Computed values

HSE predicts that Pb3MgS4 (space group Pmn21) has a volume of 25.3 Å³/atom.

PET-MAD-S 1.6 (machine-learned potential) predicts that tetragonal Ga₂Al₄P₃Sb₃ (space group #115) (P-4m2 ordering, 22% unlike pairs) has a shear modulus (Hill average) of 35.88 GPa, a Young's modulus (Hill average) of 90.34 GPa, an elastic constant C11 of 116.7 GPa, an elastic constant C12 of 24.31 GPa, an elastic constant C13 of 45.62 GPa and an elastic constant C33 of 97.61 GPa.

MACE-MPA-0 (machine-learned potential) predicts that tetragonal KAu₂P (space group #122) (+1.5% (001) biaxial strain, out-of-plane dimension fixed) (remark: doubtful) has an energy relative to the unstrained cell of 2.111 meV/atom and a mean in-plane stress, positive in tension of 0.697 GPa.

PET-OMat-S (machine-learned potential) gives cubic Nb₆MnTl (space group #200) (remark: without LO-TO splitting) a top optical phonon of 272 cm-1.

MACE-MPA-0 (machine-learned potential) predicts that Au4CuSn4 (space group I-42m) has a lowest optical phonon at the zone centre (negative if imaginary) of 28.17 cm⁻¹.

vdW-DF2 gives monoclinic Rb₄CuAgP₂ (space group #8) (remark: doubtful: it includes the strain energy of another functional's geometry) an energy relative to the C2/m order with 100% unlike pairs of 1.488 meV/atom.

MACE-MPA-0 (machine-learned potential) gives tetragonal PbCaSn₂O₆ (space group #123) a volume of 13.7 Å³/atom.

TPSS gives CdHgSSe (space group P3m1) (-1.6% biaxial strain in the (0001) plane) a calculated band gap of 0.00 eV.

GGA-PBEsol gives rhombohedral NaScTi₂O₆ (space group #146) a bulk modulus of 151 GPa.

PBE+U gives orthorhombic NaMnSnO₄ (space group #63) a net moment of 0.57 μB/atom.

r2SCAN+SOC gives monoclinic CaMnF₆ (space group #12) a largest spin moment on one atom of 2.763 μB, a largest orbital moment on one atom, in size of 0.018 μB and an energy relative to the R-3 structure of 5.51 meV/atom.

r²SCAN gives orthorhombic NiCuAl₂ (space group #44) ((001) biaxial strain, ε = +3%) a volume of 13.1 Å³/atom.

r²SCAN predicts that tetragonal W₄MoGe₃ (space group #140) (using the Nb₄MoGe₃ cell parameters) has a density of states within about 0.4 eV of the Fermi level of 0.628 states/eV per atom, a shear modulus (Hill average) of 65.07 GPa, a Young's modulus (Hill average) of 172.4 GPa, an elastic constant C11 of 261.6 GPa, an elastic constant C12 of 135.2 GPa and an elastic constant C13 of 107.0 GPa.

HSE06+D3(BJ) predicts that orthorhombic AsO₂ (space group #53) (at 4.5 GPa) has a density of states within about 0.4 eV of the Fermi level of 0.008 states/eV per atom.

SCAN predicts that rhombohedral La₃Au₃AsP₂H₃ (space group #146) has a hole mass (harmonic mean over directions) of 0.176 m_e.

PET-MAD-S 1.6 (machine-learned potential) gives tetragonal CaPbTe₂ (space group #123) a bulk modulus of 41 GPa.